Calculated properties

Compound	System	Theory	Remark	Arrhenius activation energy referenced to the adsorbed state at 250 °C [eV]	log10 k<sub>fwd</sub> (k<sub>fwd</sub> in s⁻¹, adsorbed reactant) at 250 °C	log10 of the reactive sticking probability at 250 °C
amorphous HfO<sub>2</sub> with 6.7×10¹⁴ OH/cm²	reaction Hf(NMe2)4 → HfC8H24N4(H)* (in which the surface's O-H bond parts, with what it took from the surface in brackets; Hf(NMe2)4 = tetrakis(dimethylamido)hafnium) at a full inhibitor layer of octylphosphonic acid (bound by OctPO3H2 + OH* → PC8H17O3* + H* + H2O; 5.0 per nm²), less one molecule per cell,, 1.19 nm² periodic slab, gas held at 10 Pa	transition-state theory on rev-vdW-DF2//r2SCAN+rVV10	not checked against measurements; from a constrained structure, not a true saddle; one patch of a glass that a learned potential made; the reference layer relaxed to a lower form; with estimated vibrations	3.98	-28.5	-42.2